Calculated properties

trigonal Ag5Pb2O6 (P3) by r2SCAN -> calculated density 8.78 g/cm^3, E_compound − E_competing phases 107 meV atom⁻¹, E_coh 3.31 eV per atom, electronic density of states at the Fermi level N(EF) 0.29 per eV per atom